DFT results

r²SCAN run on orthorhombic RhPtAl (space group Pnma, orthorhombic) finished: computed band gap with spin-orbit coupling = 0.00 eV
r²SCAN run on orthorhombic Pd8Ga2Ge (space group Immm, orthorhombic) finished: mean Bader charge (Pd) = -0.23 e, mean Bader charge (Ga) = 0.66 e, mean Bader charge (Ge) = 0.51 e
r²SCAN run on Sr2Rh3ZnGa4 (space group P-4m2) finished: mean Bader basin volume (Sr) = 18.0 Å³, mean Bader basin volume (Rh) = 23.6 Å³, mean Bader basin volume (Zn) = 17.1 Å³, mean Bader basin volume (Ga) = 17.2 Å³
r²SCAN run on CaZn5Ga7 (space group Imm2) finished: reflectance (450 nm) = 83 %, reflectance (550 nm) = 81 %, reflectance (633 nm) = 82 %, reflectance (650 nm) = 82 %
HSE06 run on monoclinic Li3TbBi2S6 (space group C2/m, monoclinic) (remark: 4f levels left out) finished: computed band gap = 2.63 eV
r²SCAN run on Am6WO12 (space group R-3) finished: volume = 14.7 Å³ per atom
r²SCAN run on orthorhombic ScPtGaGe (space group Amm2, orthorhombic) finished: resistivity times mean free path along worst axis = 23.8 ×10⁻¹⁶ Ω m²
r²SCAN run on LiScPd2 (space group P4/mmm) finished: formation energy = -0.74 eV per atom